First-principles data

DFT-r2SCAN predicts that the recoil ejection of AlCl2 from the surface of aluminum (111) (clean starting surface, added chlorine coverage 10.9 nm⁻²) (AlCl2 recoiling as a unit along the outward normal, bound to the surface by 2 Al–Cl bonds, its Al initially 1.96 Å below the uppermost atom, 0.83 nm² supercell at 0 K) has a mean Al–Cl anchoring bond length, pre-kick of 2.21 Å, a mean r(Al-Cl) in the group before the kick of 2.09 Å, a total Bader charge of the group before recoil of 0.78 e, an atoms-in-molecules (AIM) charge on the kicked Al before the impulse of 2.37 e and an avg. Bader charge (bonded Cl neighbors, pre-kick) of -0.84 e.